Simulation summary

Q: What does HSE06 give for the adjacent V_W + H_ads pair (substitutional vanadium plus adatom) in freestanding 1L-WS2 (2H) (remark: the same atoms are lower as another defect; a hybrid suits the metal reservoir poorly; a lower bound, as the guest's own compounds aren't counted; not checked against measurements)?
A: The formation energy when neutral (W-rich, with V from bcc V and H from H2 gas) is 0.20 eV and the formation energy when neutral (S-rich, with V from bcc V and H from H2 gas) is -2.55 eV.

Q: What does HSE06 give for (CH)_S in free-standing monolayer 2H-MoS2 (remark: a lower bound, as the guest's own compounds aren't counted; not checked against measurements)?
A: The formation energy when neutral (Mo-rich, with C from graphite and H from H2 gas) is 1.45 eV and the formation energy when neutral (S-rich, with C from graphite and H from H2 gas) is 2.91 eV.

Task: estimate the rev-vdW-DF2 result for Pb on Se's site in free-standing monolayer 2H-WSe2 (remark: not checked against measurements).
Answer: formation energy when neutral (from fcc Pb and solid Se) 2.90 eV

Q: What does HSE06 give for (SH)_Se in free-standing monolayer 2H-MoSe2 (remark: a lower bound, as the guest's own compounds aren't counted; not checked against measurements)?
A: The formation energy when neutral (Mo-rich, with S from α-S and H from H2 gas) is -0.12 eV and the formation energy when neutral (Se-rich, with S from α-S and H from H2 gas) is 1.04 eV.